{"compound": "amorphous HfO2 with 6.7 OH per nm²", "system": "O atom (bonded to C and Ti) of intact adsorbed Ti(OMe)4, coverage 0.84 per nm²", "method": "PBEsol ΔSCF on r²SCAN+rVV10 geometries", "remark": "not checked against measurements; one small patch, and a learned potential made the glass; a bond of the surface opens", "core-level O 1s binding-energy shift (relative to O bonded to C and Ti in gaseous Ti(OMe)4) [eV]": -0.52}